1. NaAgAuAs (C2/m), 2 + 2 superlattice: PET-OMAD-S (machine-learned potential) (remark: doubtful: it relaxed to a cell whose proportions differ from the given one's by over 8%) formation enthalpy -0.15 eV per atom
2. Ba2AsPBr2 (P1), 1 + 1 superlattice: DFT (PBEsol) formation enthalpy -1.01 eV per atom
3. PbHgTe2, two-dimensional (2D) nanosheet: r2SCAN+D3(BJ) formation enthalpy -0.08 eV per atom
4. Li2TaNbN2Cl2 (P-6m2), 3 + 3 superlattice: PET-MAD-S 1.6 (machine-learned potential) formation enthalpy -1.04 eV per atom